Formula, System, Theory, Remark, "net energy change of the relaxed slab plus any departed species at rest, relative to the pristine slab and the free projectile [eV]"
dimerized Si(100) (2×1) with a single Cl chemisorbed on every dimer atom, "one impact of a neutral 35 eV Ar atom, incident along the normal, aimed at a point 0.1 Å from the highest Si atom, on a line that passes 0.75 Å from Cl 1.9 Å above the top and 0.10 Å from Si at the top, slab at 0 K", PBEsol on r2SCAN geometries, "not checked against measurements; one trajectory, not a mean", 4.00
"chlorinated monoclinic HfO2(-111), with 2.3 terminal Cl and 6.9 bridging Cl per nm²", "one impact of a neutral 25 eV Ar atom, incident along the normal, aimed at a point 0.1 Å from the highest atom, which is Cl, on a line that passes 0.07 Å from Cl 2.1 Å above the top and 0.70 Å from Hf 0.2 Å below the top, slab at 0 K", RPBE on r2SCAN geometries, "not checked against measurements; one trajectory, not a mean", 1.40
bare Cu(111), "one impact of a neutral 50 eV Ar atom, incident along the normal, aimed at a point 0.1 Å from the highest Cu atom, on a line that passes 0.10 Å from Cu at the top and 1.36 Å from Cu 2.1 Å below the top, slab at 0 K", PBEsol on r2SCAN geometries, "not checked against measurements; a longer run might end differently; one trajectory, not a mean; too near zero to tell its sign", 0.06
slab of Si0.5Ge0.5(100)-(2×1) with one Cl at each end of every surface dimer, "one impact of a neutral 25 eV Ar atom, incident along the normal, aimed at a point 0.1 Å from the middle of the widest gap between the top atoms, on a line that passes 1.85 Å from Ge 1.2 Å below the top and 0.23 Å from Ge 2.5 Å below the top, slab at 0 K", RPBE on r2SCAN geometries, "not checked against measurements; one trajectory, not a mean", 5.75